Task: estimate the r²SCAN result for V_Sn⁰ in Hf₂Ni₉Sn [#123] (48-atom cell).
Answer: density of states within about 0.4 eV of the Fermi level 0.759 states/eV per atom

Q: What does WC give for Mg2Au9Zn [P4/mmm] (remark: doubtful)?
A: The density of states within about 0.4 eV of the Fermi level is 0.295 states/eV per atom.

Task: estimate the r²SCAN result for a (010)-oriented surface of NaAuSe₂ [#14] (16.7 Å film).
Answer: surface energy 0.74 J/m2

Q: What does GGA-PBEsol give for Zn_Al⁰ in Ag₃Zn₃Al [#176] (28-atom cell, from the pure elements)?
A: The defect formation energy is 0.10 eV.

Q: What does HISS give for Mn₂Fe₂Ni [#8]?
A: The theoretical band gap is 0.00 eV.

Q: What does r²SCAN give for NbW₂MoS₈ [#6]?
A: The density of states within about 0.4 eV of the Fermi level is 0.265 states/eV per atom.

Q: What does HSE give for a (100)-oriented surface of ScNbSi [#139] (7.7 Å film)?
A: The density of states within about 0.2 eV of the Fermi level is 0.812 states/eV per atom.

Task: estimate the PET-OMat-S (machine-learned potential) result for the (110) surface of Mg4ZnGa [P4/mmm] (4.6 Å film).
Answer: surface energy 0.63 J/m2

Q: What does N12-SX give for ordered Sn₀.₂₅Si₀.₇₅ [#44]?
A: The theoretical smallest direct gap is 0.978 eV.

Task: estimate the GGA-PBEsol result for Si_Bi (site 2 of 3) in Bi₃SbTe₆ [#11] (1 in 12).
Answer: theoretical widest gap near the Fermi level 0.317 eV and theoretical gap between filled and empty levels 0.000 eV

Q: What does r²SCAN give for a (010)-oriented surface of Sc₆AsS₅ [#12] (16.5 Å film)?
A: The density of states within about 0.2 eV of the Fermi level is 0.448 states/eV per atom.

Task: estimate the GGA-PBEsol result for a (001)-oriented surface of Pd₃PtGe₂ [#15] (7.6 Å film).
Answer: density of states within about 0.2 eV of the Fermi level 0.390 states/eV per atom

Q: What does HISS give for V_N⁰ in a sheet of CuC₃NH₄I (40-atom cell) (remark: doubtful)?
A: The ionization energy is 5.46 eV.

Q: What does r2SCAN+D3(BJ) give for the (001) surface of YRe4Si2 [P42/mnm] (10.3 Å film)?
A: The work function is 4.58 eV.

Q: What does GGA-PBEsol give for KHI₂ [#140] (remark: doubtful: two programs disagree under PBEsol)?
A: The mean electron mass is 0.29 m_e.

Q: What does HISS give for Sr2ScAg4Ge3 [P-4m2]?
A: The density of states within about 0.4 eV of the Fermi level is 0.348 states/eV per atom.